Simulation summary

According to r2SCAN, an intermetallic Au6Cu5In(001) slab [P2/m, No. 10] (13.3 Å film) has a work function of 4.9 eV.